Simulation summary

compound & space group & method & remark & E_form [eV per atom] & observed \\
\hline
orthorhombic MnP & Pnma & SevenNet-l3i5 (machine-learned potential) & - & -0.66 & formation enthalpy -113 kJ/mol, or -0.5856 eV/atom (B31, 298 K) \\
monoclinic Sr2W3O8 & C2/m & SCAN+rVV10 & doubtful: it includes the strain energy of another functional's geometry & -2.44 & - \\
Zr3Ge2SiN8 & R3m & GGA-PBEsol & - & -0.85 & - \\
monoclinic GaAlAsSb & P2/m & r²SCAN & - & -0.15 & - \\
Ba2Y2Sn2O & I4/mmm & OFR2 & - & -1.51 & - \\
Sr2Rh4NiBi3 & P-4m2 & MACE-MPA-0 (machine-learned potential) & - & -0.33 & - \\
rhombohedral Mg2Cd2ZnS5 & R3m & GGA-PBEsol & - & -0.90 & - \\
monoclinic CsMgAlP2 & C2/m & HSE & - & -0.69 & - \\
trigonal In3GaTe4 & P3m1 & PET-OMat-S+D3(BJ) (machine-learned potential) & - & -0.28 & - \\
trigonal V5Mo & P-3m1 & HSE & doubtful: it relaxed to a cell whose proportions differ from the given one's by over 8% & -0.07 & - \\
tetragonal HfAgSi2 & P4/nmm & HSE & - & -0.28 & - \\
tetragonal RuCu8 & I4/mmm & GGA-PBEsol & - & 0.14 & - \\
monoclinic YCuS2 & C2/m & HSE & - & -1.62 & - \\
rhombohedral Pb4GeSe3Te2 & R-3m & HSE & - & -0.43 & - \\
monoclinic Rb2Ag2HfTe4 & C2/m & HSE & doubtful: it includes the strain energy of another functional's geometry & -0.84 & - \\
tetragonal Ru4IrNiAl6 & P4mm & r2SCAN+rVV10 & - & -0.78 & - \\